Computed values

* Mg2Y6N (Fm-3m), -2.4% biaxial strain in the (001) plane, other dimensions held: LDA electronic density of states near the Fermi level (within about 0.2 eV) 1.206 states/eV per atom
* ZnRhF6 (#147): r2SCAN magnetic moment 0.12 μB per atom
* Mg2LaZnAs3 (#194): HSE06 electron band mass 0.41 m0
* Re2O2BrCl3 (#5): r2SCAN+rVV10 ρ 6.340 g/cc, mean distance to the closest neighbouring atom 2.154 Å, unit-cell edge length a 5.253 Å, b 11.21 Å, unit cell dimension c 5.256 Å, conventional-cell β 90.04 deg
* BeCdHgSe3 (#156), +0.5% biaxial strain in the (0001) plane: ωB97X theoretical band gap 5.60 eV
* MnBi2O6 (#162): LDA (remark: not the ground state) electronic density of states near the Fermi level (within about 0.2 eV) 0.391 states/eV per atom, spin polarisation of the electronic states near the Fermi level 9.63 %, max. atomic spin moment ms 2.490 Bohr magnetons
* VSn4S6Se4 (#156): rVV10 enthalpy of formation -0.46 eV per atom
* PtSi2 (#58), on the lattice of PtGe2: rev-vdW-DF2 bulk modulus K 69 GPa